First-principles data

- Rh3Cu/Ir(111) system at a strain of +1.5% and a temperature of 110 °C: PBE center of the d band -1.79 eV, E_exch with layer 2 (minimum) 0.00 eV, C–O stretching mode of atop-bound CO 2020 cm-1, thermal desorption temperature 592 K, coverage of CO 0.75 ML
- YCs3As2 (space group Ibam, No. 72): r2SCAN+rVV10 calculated band gap Eg 1.04 eV